an added rhodium atom in amorphous SiOₓ at x = 1.5 (charge 0 e, most stable site in each amorphous cell, cell-averaged) was studied in HSE06 on r2SCAN geometries (remark: not checked against measurements; the glass is a bond-switching model; the glass settled further in some cells), where its solution energy relative to an isolated Rh atom equals -3.08 eV. Within r2SCAN, interstitial bromine diffusion in Ta (No. 229) (at the highest-energy saddle point for 3D diffusion, Br coordinated by 8 Ta) is found to have a minimum Br-Ta distance of 2.40 angstrom, a distance between the Br atom and the closest Ta site of the perfect lattice of 1.85 angstrom and a Br jump distance of 1.65 angstrom. an isolated (11-20)-oriented La₂O₃ film with 8 cation layers, taken from the hexagonal P-3m1 structure (indexed with a = 3.9 Å, b = 3.9 Å, c = 6.1 Å, coverage of 2 H₂O per 41 Å² on each surface) was studied in r2SCAN+rVV10 (remark: not checked against measurements), where its ⟨d_bond⟩ in cation layer 1 from the surface (both faces averaged) equals 2.480 angstrom, its ⟨d_bond⟩ in cation layer 2 from the surface (both faces averaged) equals 2.466 angstrom, its ⟨d_bond⟩ in cation layer 3 from the surface (both faces averaged) equals 2.439 angstrom and its ⟨d_bond⟩ in cation layer 4 from the surface (both faces averaged) equals 2.447 angstrom. Within rev-vdW-DF2, MoF₅* on Si-terminated Mo₃Si(110) precovered with 17.7 Si*/nm² (in-plane cell area 1.35 nm²) (remark: this method missed its lab check on clean surfaces; the surface itself rearranges; the search may have missed a lower arrangement of the layer) is found to have an adsorption energy E_ads (negative = bound) of -2.01 eV. An O atom (bonded to 1 In and 3 Zn; 3.33 Å from the defect) at an O vacancy (charge +2; the missing O was bonded to 1 In and 3 Zn; nearest metals Zn at 2.0 Å, Zn at 2.5 Å, In at 2.5 Å, Zn at 2.9 Å and Zn at 3.2 Å) in amorphous InGaZnO4 of low density (4.75 g/cm³) was studied in LAK on r2SCAN geometries (remark: such values missed their lab check; a learned potential made the glass), where its C_Q (e²qQ/h) of ¹⁷O equals -1.35 MHz. C on Mg's site in MgZn3Se4 (P-43m) (an ordered alloy, with the pure elements as reservoirs) was studied in rev-vdW-DF2 with HSE06 band edges (remark: not checked against measurements), where its midgap formation energy equals 7.15 eV and its favored charge state for the Fermi level at the gap center equals 0.00 e. P on W's site in amorphous W50Si20N30 (mean over sites) was studied in RPBE on r2SCAN geometries (remark: not checked against measurements; a learned potential made the glass; some hops differ from the host atom's; some hops don't start from their lowest state; only 2 sites gave a value; sites were chosen for an easy hop of the host's atom), where its E_b(solute–V_W), neighbouring pair, positive for attraction equals 0.47 eV and its difference in vacancy-mediated diffusion activation energy from W self-diffusion, taken as barrier difference less vacancy binding energy equals -0.78 eV. The (111) surface of RuTi intermetallic (No. 221) (asymmetric 15.9 Å slab cleaved across an interlayer gap of 0.89 Å to expose titanium and ruthenium faces, positions optimized in the 1×1 cell, ruthenium face, Ru lying 1.56 Å deeper than the outermost atom) was studied in r2SCAN (remark: r2SCAN probably overstates the clean faces' magnetism), where its outward displacement from the ideal bulk position equals -0.03 angstrom, its displacement parallel to the surface from the ideal bulk site equals 0.00 angstrom, its net Bader charge equals -1.08 e, its minimum Ru-Ti distance equals 2.608 angstrom and its site-resolved magnetic moment equals 0.10 μB. Within HSE06, Lu on Hf's site next to Zr on Hf's site in monoclinic HfO2 (P21/c) (charge +1, spin 1, about C1 symmetry, nucleus: O with 2 Hf at 2.12 to 2.13 Å, 1 Zr at 2.17 Å and 1 O at 2.34 Å, 5.04 Å from the atom with the most spin) is found to have a p-orbital spin population in the atom's PAW sphere of 0.391 electrons. non-polar orthorhombic (Pbcn) HfO2 with Ba on 6.25% of the cation sites and Nb on 12.5% of the cation sites (stress-free, one quasi-random Hf26Nb4Ba2O64 cell) was studied in LDA (remark: not checked against measurements), where its energy relative to the polar o-phase (Pca2_1) equals 39.2 meV per formula unit. An isolated 0.51 nm thick (10-10) slab of Ti (No. 194) (4-atomic-layer slab, Ti termination on both sides, each cut 0.85 Å above the adjacent layer, 300 K, current ∥ [1-210]) was studied in RPBE on rescaled r2SCAN geometries (remark: not checked against measurements; a lower magnetic state may have been missed; functionals differ widely on its moments), where its ballistic conductance per width G/W at -0.2 eV relative to the Fermi level equals 6.57 G₀/nm, its ballistic conductance per width G/W at -0.1 eV relative to the Fermi level equals 6.79 G₀/nm, its ballistic conductance per width G/W at +0.1 eV relative to the Fermi level equals 6.66 G₀/nm and its ballistic conductance per width G/W at +0.2 eV relative to the Fermi level equals 6.55 G₀/nm. Within r2SCAN+rVV10, initially bare rutile GeO2(110), after adsorbing 3.7 HCl per nm² (1.07 nm² cell) (remark: sensitive to the slab's thickness) is found to have a pre-modification mean Bader charge of surface O that becomes bonded to 1 added H of -1.23 e, an avg. Bader partial charge, surface O carrying 1 added H, after modification of -1.25 e, a ⟨d(O–Ge)⟩ of the intact back bonds before modification for surface O bonded to 1 of the added H atoms of 1.787 angstrom and a mean d(O–Ge) of intact back bonds, post-modification, surface O with 1 added H of 1.920 angstrom. the reaction Ir(CH2CHCHCH2)(Cp)* → Ir(CH2CHCHCH2)* + (Cp)* on Ir(211) precovered with 7.7 CO per nm² (in-plane cell area 1.82 nm²) was studied in optB88-vdW//rev-vdW-DF2 (remark: the same calculation in rev-vdW-DF2 missed its lab check on clean surfaces' barriers; the barrier may be too high, as the path starts above the reactants' lowest state; DFT didn't follow the whole path), where its forward activation barrier from the adsorbed reactant equals 2.13 eV and its transition-state energy relative to the gas-phase reactant equals -0.82 eV. Within HSE06 on r2SCAN+rVV10 geometries, rock salt GaN with Be on 4.17% of the cation sites and Si on 4.17% of the cation sites (stress-free, one quasi-random Ga44Be2Si2N48 cell) (remark: not checked against measurements) is found to have a highest occupied level relative to that of the wurtzite phase, aligned at the anions of 0.12 eV and a LUMO level relative to the wurtzite phase's LUMO, aligned at the anions of -1.20 eV. Within HSE06 on r2SCAN geometries, a Zn atom (bonded to 5 O; 3.84 Å from the defect) at an O vacancy (charge 0; the missing O was bonded to 3 Ga; nearest metals Ga at 1.5 Å, Ga at 1.6 Å, Ga at 2.8 Å, Ga at 3.1 Å and Ga at 3.7 Å) in gallium zinc oxide (amorphous, 5 Ga per 1 Zn) (remark: such values missed their lab check; a learned potential made the glass) is found to have a ⁶⁷Zn quadrupole coupling constant (C_Q) of -11.2 MHz. Within PBEsol, niobium cluster (n = 5) on a graphene support (lowest-lying isomer found, unreacted with the support) (remark: the same calculation in r2SCAN+rVV10 missed its lab check) is found to have an island binding energy per atom with respect to well-separated adatoms (> 0 if bound) of 3.05 eV, a detachment energy of one atom to an isolated adatom of 4.42 eV, a formation energy per atom with respect to bulk metal of 2.66 eV and a splitting energy into 3-atom + 2-atom adsorbed clusters of 4.84 eV. Within rev-vdW-DF2, adsorbed CHCCHCHCHC on Ni–Si-terminated NiSi(010) (lattice constants ordered b < a < c) (remark: the surface itself rearranges) is found to have a shortest adsorbate-to-substrate C–Si bond distance of 1.84 angstrom, a shortest adsorbate-to-substrate C–Ni bond distance of 2.04 angstrom and a d_max(C-C) within the adsorbate of 1.46 angstrom. A Ga atom (bonded to 5 O; 3.62 Å from the defect) at interstitial H (charge -1; as H on metal; nearest metals Ga at 1.6 Å, In at 2.5 Å, In at 2.8 Å, In at 3.0 Å and Ga at 3.2 Å) in indium gallium oxide (amorphous, 2 In per 1 Ga) was studied in r2SCAN (remark: not checked against measurements; a learned potential made the glass; usually not the lowest form at this charge; without the cell's charged background, about 0.2 eV higher per unit of positive charge; with the core hole its sign may differ), where its ΔE_B(Ga 1s, initial state) with respect to the pristine-film Ga average equals -0.39 eV and its initial-state contribution to the Ga 1s binding energy shift, referenced to the same atom with no defect present equals -0.07 eV. Within ωB97X-D3(BJ), the transition state of the gas-phase reaction Hf(CH3O)(MeCp)2(CH3) + HOSiH2OSiH2OH → Hf(OSiH2OSiH2OH)(CH3O)(MeCp)(CH3) + MeCpH (singlet path, step 1 of 2; path: direct proton transfer from the second OH; second reactant: a molecular model of a pair of neighbouring silanols; surface modeled: silica; MeCpH: 1-methylcyclopentadiene) is found to have a Hf–O separation for the bond created by the reaction of 2.34 angstrom, a Mayer bond order of the Hf–O bond formed in the reaction of 0.36, a H–C separation for the bond created by the reaction of 1.47 angstrom, a Mayer bond order of the H–C bond formed in the reaction of 0.46, a H–O separation for the bond created by the reaction of 2.84 angstrom and a Mayer bond order of the H–O bond formed in the reaction of 0.00. Within r2SCAN+rVV10//rev-vdW-DF2, CHCHCHCHCHCHO* → CHCHCCHCHCHO* + H* on Rh(100) (remark: not checked against measurements) is found to have a reaction energy at infinite separation of the adsorbed species of -0.35 eV. Within TASK on r2SCAN geometries, heavily doped AlSb (F-43m) with 3.12% substitution of Sb by Te ([Te] = 5.4×10²⁰ cm⁻³) (ordered doping with neutral centers, lattice parameters constrained to undoped r2SCAN+rVV10 values, excluding spin-orbit coupling) (remark: not checked against measurements) is found to have a Fermi energy referenced to the CBM (RBA, dopant-free host, same electron density) of 0.186 eV and a g(E_F) of the undoped host in the rigid-band model at equal electron concentration of 4.4e+21 per eV per cm³. Carbon-site beryllium (BeC) in 4H-SiC (4H polytype, charge +3, spin 1/2, on the quasi-cubic site of C, about C1 symmetry, nucleus: Si with 3 C at 1.82 to 1.89 Å and 1 Be at 2.24 Å, 3.4 Å from the atom with the most spin) was studied in PBEsol on HSE06 geometries, where its spin density integrated over the atom's Voronoi cell equals 0.160 electrons. An O atom (bonded to 3 Ga and 1 Zn; to 2 Ga and 1 Zn without the defect; 3.48 Å from the defect) at an O vacancy holding one H (charge -1; as H on metal; the missing O was bonded to 3 Ga; nearest metals Ga at 1.7 Å, Ga at 1.8 Å, Ga at 2.2 Å, Zn at 2.9 Å and Ga at 3.1 Å) in gallium zinc oxide (amorphous, 2 Ga per 1 Zn) was studied in HSE06 on r2SCAN geometries (remark: such values missed their lab check; a learned potential made the glass; metals trap two of the electrons), where its C_Q (e²qQ/h) of ¹⁷O equals 2.90 MHz. Within r2SCAN, diamond (Fd-3m) with 3.12% of the C atoms replaced by As (5.5×10²¹ cm⁻³) (periodically repeated neutral dopants, lattice constants fixed at the undoped r2SCAN values, no SOC) (remark: not checked against measurements) is found to have an electron–dopant scattering potential (rms matrix element × cell volume) for states 1.25 Å⁻¹ apart and 0.34 eV from the band edge of 14 eV Å³. Within r2SCAN molecular dynamics, the recoil ejection of Br from the surface of initially adsorbate-free Al(110) slab with Br added at an areal density of 8.9 nm⁻² (outward normal impulse on an outermost bromine atom bound to 1 surface aluminum atom, 0.90 nm² simulation cell at 0 K) (remark: not checked against measurements) is found to have an outward E_kin of Br₃Al after escape (estimate for 2.707 eV recoil) of 0.05 eV, an outward E_kin of Br₃Al after escape (estimate for 2.856 eV recoil) of 0.07 eV, an outward E_kin of Br₃Al after escape (estimate for 3.013 eV recoil) of 0.20 eV, an outward E_kin of Br₂Al after escape (estimate for 5.022 eV recoil) of 1.08 eV and an outward E_kin of Br₂Al after escape (estimate for 6.46 eV recoil) of 1.75 eV. the Ti(CH₃CH(CH₂)O) surface species on Ti₅Si₃(0001) whose outermost layer consists of Si and Ti atoms was studied in optB88-vdW//rev-vdW-DF2 (remark: the same calculation in rev-vdW-DF2 missed its lab check), where its formation energy referenced to solid Ti and gas-phase CH₄, H₂O and H₂ equals -0.45 eV. Within HSE06, Ta on Zr's site next to interstitial O in monoclinic ZrO2 (P21/c) (charge 0, spin 1/2, about C1 symmetry, nucleus: O with 3 Zr at 2.04 to 2.18 Å, 2.56 Å from the atom with the most spin) (remark: this charge is never the stable one) is found to have an isotropic hyperfine interaction with the oxygen-17 nucleus of -7.22 MHz, a ¹⁷O anisotropic HFCC A_aniso (A∥ = A_iso + 2A_aniso) of -5.08 MHz, a nuclear quadrupole coupling constant of ¹⁷O of -0.88 MHz, an EFG asymmetry parameter η of 0.86, a spin density integrated over the atom's Voronoi cell of 0.028 electrons and a spin-up minus spin-down s occupation in the atom's PAW sphere of 0.001 electrons. Interstitial Ni in α-Al2O3 (R-3c) (net spin 1 μB at charge +3 and 2 μB at charge +2) was studied in DD-r2SCAN (remark: such values missed their lab check), where its vertical photoluminescence energy for electron capture at charge +3 equals 7.44 eV and its vertical excitation energy from the VBM to the defect level, initial charge state +3 equals 2.71 eV. Cl trapped at a vacancy in Au (Fm-3m) (Cl next to 12 Au, including the vacancy's formation, Cl taken from HCl with release of H2) was studied in r2SCAN+rVV10 on rescaled r2SCAN geometries (remark: not checked against measurements), where its E_sol (no ZPE) equals 1.82 eV and its ZPE-corrected solution energy (ZPE from r2SCAN) equals 1.80 eV. Within HSE06-D3(BJ)//r2SCAN+rVV10, the reaction Cu(PMe3)* + I* → Cu vacancy + CuI(PMe3)(g) at a top Cu atom (originally bonded to 3 I) on (110) CuI (surface area of 1.52 nm² per cell) (remark: not checked against measurements; includes a rearrangement of the surface; the vacancy's form may be peculiar to r2SCAN+rVV10) is found to have a ΔE_des of the etch product of 3.62 eV. Silicon-site osmium (OsSi) in alpha-quartz SiO₂ (No. 154) (charge +2, spin 1, about C2 symmetry, nucleus: O with 2 Si at 1.59 to 1.64 Å, 3.52 Å from the atom with the most spin, mean of 2 alike) was studied in r2SCAN on HSE06 geometries (remark: the ground state is unsure; in a test radical the isotropic part was over 25% off the all-electron value), where its isotropic hyperfine interaction with the oxygen-17 nucleus equals -0.82 MHz and its ¹⁷O anisotropic HFCC A_aniso (A∥ = A_iso + 2A_aniso) equals -0.52 MHz. Within r2SCAN ΔSCF on r2SCAN+rVV10 geometries, a surface Ti atom (bonded to 5 O, and to O of the adsorbate; 1.5 Å below the adsorbate-free surface's top heavy atom) beside the adsorbed product of the step O-H* + MoO2Cl2 → O-MoO2Cl* + HCl on hydroxylated anatase TiO2(001), with 4.7 terminal OH per nm² (coverage 0.78 per nm²) (remark: its lab check passed, but had no case like this; the real surface's full reconstruction is left out; the product may have lower forms; less sure for a transition metal in a compound) is found to have a Ti 2p3/2 core-level shift with respect to the substrate line of 0.02 eV, an initial-state contribution to the substrate-referenced titanium 2p3/2 binding-energy shift of -0.11 eV and a ΔBE_final(Ti 2p3/2) vs. substrate peak of 0.13 eV.